Calculated properties

Calculations on F on O's site next to Sc on Hf's site in monoclinic HfO2 (P21/c) (charge +1, spin 1/2, on the O site with 3 Hf at a mean 2.08 Å, about C1 symmetry, nucleus: Hf with 7 O at 2.04 to 2.23 Å, 2.17 Å from the atom with the most spin) with PBEsol on HSE06 geometries (remark: the isotropic part lacks core polarization) yield an isotropic hyperfine coupling constant of ¹⁷⁷Hf of -12.5 MHz and a ¹⁷⁷Hf anisotropic hyperfine parameter b (A∥ = a + 2b) of -0.34 MHz.